Computed values

Within r2SCAN ΔSCF on r2SCAN+rVV10 geometries, an O atom (in HO2; bonded to H and O) of the adsorbed product of the step OH* + H2O2 → OOH* + H2O on hydroxylated (010) face of beta-Ga$_2$O$_3$ bearing 5.8 terminal and 5.8 bridging OH groups per square nanometer (adsorbate coverage of 0.73 per nm²) (remark: its lab check passed, but had no case like this; the product may have lower forms) is found to have an O 1s BE shift from the substrate line (initial-state part only) of 1.83 eV.

An O atom (bonded to C, and to La of the surface; one of 3 alike) of intact adsorbed Mo(CO)6 on bare hexagonal La2O3(0001) (coverage 0.83 per nm²) was studied in r2SCAN ΔSCF on r2SCAN+rVV10 geometries (remark: not checked against measurements; a bond of the surface opens), where its initial-state part of the O 1s shift (relative to O bonded to C in gaseous hexacarbonylmolybdenum) equals -1.03 eV.

Within r2SCAN ΔSCF on r2SCAN+rVV10 geometries, an O atom (in C5H5MgO3; bonded to C and O; accepting an H bond from O; one of 2 alike) of the adsorbed product of the step O-Mg(C5H5)* + O3 → O-Mg(C5H5O3)* (earlier: MgCp2 binds at O-H and loses Cp as CpH) on α-cristobalite SiO$_2$ (101) with silanol number α$_{OH}$ = 4.9 nm⁻² (single silanols) (adsorbate coverage of 0.61 per nm²) (remark: its lab check passed, but had no case like this; the product may have lower forms) is found to have an O 1s BE shift from the substrate line (initial-state part only) of 1.14 eV.

Within PBEsol ΔSCF on HSE06 geometries, an O atom (bonded to 3 Al at 1.80 to 1.95 Å; 4.8 Å from the defect's centre; 4.0 Å into the amorphous Al2O3 from the interface at the C face (000-1) of 4H-SiC) at an O vacancy (charge -1; spin moment 1 μB; 1.8 Å into the amorphous Al2O3 from the interface at the C face (000-1) of 4H-SiC) in a stack of 4H-SiC(0001) with an overlayer of Al$_2$O$_3$ (remark: atoms' shifts narrowly missed their lab check; one small model of the interface) is found to have an oxygen 1s chemical shift excluding final-state screening, referred to the average photoemission line inside the amorphous Al$_2$O$_3$ film without the defect of 0.04 eV and a core-hole screening part of the oxygen 1s XPS peak shift from the mean position inside the defect-free amorphous Al$_2$O$_3$ layer of -0.31 eV.